{"compound": "AuRuO2", "space_group": "No. 31", "method": "r²SCAN", "maximum atomic magnetic moment μ_max [μB]": 1.07, "saturation magnetization [T]": 0.00, "modulus of the electron spin polarization P(EF) [%]": 0.00}
{"compound": "SbCN2S2F6", "space_group": "No. 2", "method": "HSE06", "calculated Eg [eV]": 3.4}
{"compound": "Ti2V", "space_group": "No. 164", "method": "r²SCAN+D4", "K0 [GPa]": 112}
{"compound": "In2SiTe6", "space_group": "No. 8", "method": "r²SCAN+rVV10", "calculated Eg [eV]": 0.0}
{"compound": "SrNb", "space_group": "Pbcm", "method": "r²SCAN", "calculated Eg [eV]": 0.0}
{"compound": "Ca2RhO5", "space_group": "No. 62", "method": "r²SCAN", "ΔEf [eV/atom]": -1.9}
{"compound": "Zn2BeO3", "space_group": "No. 36", "method": "r²SCAN", "average volume per atom [Å^3/atom]": 10}
{"compound": "Cd2TeS", "space_group": "No. 122", "method": "r²SCAN+rVV10", "D_calc [g cm⁻³]": 5.42, "decomposition energy (negative if stable) [meV per atom]": 19, "cohesion energy [eV/atom]": 2.69}